L12 ScRh3, (111) facet by DFT (r2SCAN) -> work function Φ 4.27 eV